Simulation summary

NaNbO3 [R3c], (11-20) surface, 8.2 Å film | DFT-PBEsol | ionization energy: 6.9 eV